DFT results

At the GGA-PBEsol level, perovskite-type SrHfO3 with 2 Sc on the Hf sublattice and 1 vacancy on the O sublattice per 8 formula units (Pm-symmetry configuration, lowest in energy of those found, stress σ = 0) (remark: not checked against measurements) shows a minimum Γ-point optical phonon wavenumber (39-atom cell, without LO/TO splitting) of 57 cm-1 and a frequency of the hardest optical Γ mode in the 39-atom cell with no LO-TO correction of 804 cm-1.
According to GGA-PBEsol, perovskite (SrTiO3)_4 containing 1 Sr-site La and 1 Ti-site Al ((001) epilayer commensurately strained on LaNiO3, most stable atomic arrangement identified, sp. gr. P2) (remark: not checked against measurements; for one orientation of the dopants) has a minimum Γ-point optical phonon wavenumber (20-atom cell, without LO/TO splitting) of 65 cm-1 and a frequency of the hardest optical Γ mode in the 20-atom cell with no LO-TO correction of 820 cm-1.
According to GGA-PBEsol, rutile TiO2 with 1 Sn for Ti in 8 formula units ((101) film clamped to the lattice of MoO2, space group P1) (remark: not checked against measurements; for one orientation of the dopants) has a minimum Γ-point optical phonon wavenumber (24-atom cell, without LO/TO splitting) of 72 cm-1 and a frequency of the hardest optical Γ mode in the 24-atom cell with no LO-TO correction of 761 cm-1.
According to GGA-PBEsol, a coherent rutile TiO2/SiO2 multilayer with periodic (100) stacking (alternating 3 and 3 cation layers, stress-free, space group P2/m) (remark: not checked against measurements) has a minimum Γ-point optical phonon wavenumber (36-atom cell, without LO/TO splitting) of 105 cm-1 and a frequency of the hardest optical Γ mode in the 36-atom cell with no LO-TO correction of 900 cm-1.
According to GGA-PBEsol, a coherent rutile TiO2/HfO2 multilayer with periodic (001) stacking (stress-free Pm phase, 3/3 periodicity in cation planes) (remark: not checked against measurements; functionals give different space groups) has a minimum Γ-point optical phonon wavenumber (36-atom cell, without LO/TO splitting) of 45 cm-1 and a frequency of the hardest optical Γ mode in the 36-atom cell with no LO-TO correction of 808 cm-1.
According to GGA-PBEsol, the rock-salt phase of SrO (stress-free, space group Fm-3m) (remark: not checked against measurements) has a minimum Γ-point optical phonon wavenumber (16-atom cell, without LO/TO splitting) of 105 cm-1 and a frequency of the hardest optical Γ mode in the 16-atom cell with no LO-TO correction of 424 cm-1.
According to GGA-PBEsol, TiO2:Ga (rutile, 2 Ga_Ti + 1 V_O in 8 f.u.) (lowest-energy arrangement considered, +2% biaxial epitaxial strain, (001) film, SG P1) (remark: not checked against measurements) has a minimum Γ-point optical phonon wavenumber (23-atom cell, without LO/TO splitting) of 59 cm-1 and a frequency of the hardest optical Γ mode in the 23-atom cell with no LO-TO correction of 838 cm-1.
At the GGA-PBEsol level, Al-doped anatase TiO2 with 2 Al substituting for Ti and 1 oxygen vacancy per 8 formula units (lowest arrangement found, (101) film at +2% biaxial strain, space group P-1) (remark: not checked against measurements; for one orientation of the dopants) shows a minimum Γ-point optical phonon wavenumber (23-atom cell, without LO/TO splitting) of 63 cm-1 and a frequency of the hardest optical Γ mode in the 23-atom cell with no LO-TO correction of 920 cm-1.
According to GGA-PBEsol, rutile TiO2 with 2 Sc for Ti and 2 F for O in 8 formula units (lowest arrangement found, stress-free, space group P1) (remark: not checked against measurements) has a minimum Γ-point optical phonon wavenumber (24-atom cell, without LO/TO splitting) of 85 cm-1 and a frequency of the hardest optical Γ mode in the 24-atom cell with no LO-TO correction of 808 cm-1.
According to GGA-PBEsol, rutile TiO2 ((111) film at +2% biaxial strain, space group C2) (remark: not checked against measurements; functionals give different space groups) has a minimum Γ-point optical phonon wavenumber (24-atom cell, without LO/TO splitting) of 32 cm-1 and a frequency of the hardest optical Γ mode in the 24-atom cell with no LO-TO correction of 775 cm-1.
At the GGA-PBEsol level, TiO2 in the rutile structure with Sn occupying 1 of the Ti sites in 8 formula units (epitaxial (110) film, -2% in-plane biaxial strain, C2/m symmetry) (remark: not checked against measurements) shows a minimum Γ-point optical phonon wavenumber (24-atom cell, without LO/TO splitting) of 74 cm-1 and a frequency of the hardest optical Γ mode in the 24-atom cell with no LO-TO correction of 823 cm-1.
At the GGA-PBEsol level, Gd-doped anatase TiO2 with 2 Gd substituting for Ti and 1 oxygen vacancy per 12 formula units (lowest-energy config. found, stress σ = 0, s.g. P1) (remark: not checked against measurements; the anatase cell is partly reconstructed) shows a minimum Γ-point optical phonon wavenumber (35-atom cell, without LO/TO splitting) of 72 cm-1 and a frequency of the hardest optical Γ mode in the 35-atom cell with no LO-TO correction of 870 cm-1.
According to GGA-PBEsol, MgO in the rock-salt structure with Be occupying 5 of the 16 Mg sites in the cell (lowest-energy config. found, stress σ = 0, s.g. P1) (remark: not checked against measurements; the rock-salt cell is probably only metastable) has a minimum Γ-point optical phonon wavenumber (32-atom cell, without LO/TO splitting) of 155 cm-1 and a frequency of the hardest optical Γ mode in the 32-atom cell with no LO-TO correction of 979 cm-1.
At the GGA-PBEsol level, perovskite-phase BaTiO3 ((001) thin film commensurately strained to SrRuO3, film space group P4mm) (remark: not checked against measurements) shows a minimum Γ-point optical phonon wavenumber (20-atom cell, without LO/TO splitting) of 97 cm-1 and a frequency of the hardest optical Γ mode in the 20-atom cell with no LO-TO correction of 787 cm-1.
At the GGA-PBEsol level, TiO2 in the rutile structure with Zr occupying 5 of the Ti sites in 8 formula units (one quasi-random cell, stress-free, space group Imm2) (remark: not checked against measurements) shows a minimum Γ-point optical phonon wavenumber (24-atom cell, without LO/TO splitting) of 45 cm-1 and a frequency of the hardest optical Γ mode in the 24-atom cell with no LO-TO correction of 785 cm-1.
At the GGA-PBEsol level, a (110) superlattice composed of the perovskites SrTiO3 and BaZrO3 (3 and 1 cation planes in turn, stress-free, space group Pmc21) (remark: not checked against measurements; its symmetry isn't settled) shows a minimum Γ-point optical phonon wavenumber (40-atom cell, without LO/TO splitting) of 23 cm-1 and a frequency of the hardest optical Γ mode in the 40-atom cell with no LO-TO correction of 828 cm-1.